We ran r2SCAN on Cl_C at the C core of the basal-plane 90° Shockley partial dislocation in hexagonal SiC [P6₃mc, No. 186] (4H polytype, Burgers vector 1/3⟨1-100⟩, line along ⟨11-20⟩, glide plane (0001), core structure: glide set, with the double-period reconstruction, one defect per 12.3 Å of line) and found that its shortest interatomic distance to Cl at the core in charge state +1 is 2.14 Å, its Loewdin partial charge of the chlorine atom at the dislocation core, for overall defect charge +1 is 0.16 e, its distance of the lowest-energy site from the dislocation core centre, charge state +1 is 2.2 Å and its excess Voronoi volume of its most stable site in the clean dislocation core, for charge state +1 is -1.1 %.